Calculated properties

crystal	system	method	remark	result
neutral aqueous hydrolysis of Si(OSiH3)(OH)2–OSiH3 (a cluster mimicking SiO2) at the Si–O bond	in water alone, 1 additional explicit solvent water, associative mechanism	DLPNO-CCSD(T)/CBS//B3LYP-D4 plus ωB97M-V/SMD solvation	this method missed its lab check	Gibbs energy of the reactant complex relative to the separated reactants (25 °C) 15.5 kJ/mol; Gibbs energy of the first transition state relative to the separated reactants (Si-O forms and 2 H transfers, 25 °C) 123.1 kJ/mol; Gibbs energy of the intermediate relative to the separated reactants (adduct, 25 °C) 83.6 kJ/mol; Gibbs energy of the second transition state relative to the separated reactants (Si-O breaks, 25 °C) 84.2 kJ/mol; Gibbs energy of the product complex relative to the separated reactants (25 °C) 32.3 kJ/mol
cleavage of the Si–N bond of the silicon nitride cluster model Si(OH)3-NHSiH3 by HF in aqueous solution	associative attack at 1 molar etchant, with 2 more water molecules included explicitly	LC-ωPBE-D3(BJ)/SMD//B3LYP-D4	this method missed its lab check	Gibbs energy of the reactant complex relative to the separated reactants (25 °C) 21.9 kJ/mol; Gibbs energy of the first transition state relative to the separated reactants (Si-F forms, 25 °C) 58.7 kJ/mol; Gibbs energy of the intermediate relative to the separated reactants (adduct, 25 °C) -10.2 kJ/mol; Gibbs energy of the second transition state relative to the separated reactants (Si-N breaks, 25 °C) 7.9 kJ/mol; Gibbs energy of the product complex relative to the separated reactants (25 °C) -28.3 kJ/mol
breaking of the Hf-O bond in a cluster model of HfO2, Hf(OH)F2-OHf(OH)3, on reaction with H3PO4 in the aqueous phase	extra explicit waters: 3, etchant: 1 M, path: new group binds to the metal first	LC-ωPBE-D3(BJ)/SMD//B3LYP-D4	this method missed its lab check; includes the metal's uptake of water; the metal may hold too few waters; forms with a further bridge, which can be much lower, were left out	Gibbs energy of the reactant complex relative to the separated reactants (25 °C) -118.6 kJ/mol; Gibbs energy of the first transition state relative to the separated reactants (Hf-O forms, 25 °C) -103.1 kJ/mol; Gibbs energy of the first intermediate relative to the separated reactants (with the bond whole and a new group other than water on the metal, 25 °C) -164.5 kJ/mol; Gibbs energy of the second intermediate relative to the separated reactants (with the bond whole and a new group other than water on the metal, 25 °C) -116.9 kJ/mol; Gibbs energy of the product complex relative to the separated reactants (25 °C) -141.6 kJ/mol
wet-etch step in which HCl in water breaks the Ge-Cl bond of Ge(OH)3-Cl	3 additional explicit water molecules, 1 M preassociated etchant, associative pathway	ωB97M-V/SMD//B3LYP-D4	this method missed its lab check	Gibbs energy of the reactant complex relative to the separated reactants (25 °C) 14.2 kJ/mol; Gibbs energy of the intermediate relative to the separated reactants (adduct, 25 °C) 25.1 kJ/mol; Gibbs energy of the product complex relative to the separated reactants (25 °C) 13.3 kJ/mol